[r2SCAN+rVV10] orthorhombic Cu3CdSbS5 (Pnma): energy of formation = -0.36 eV/atom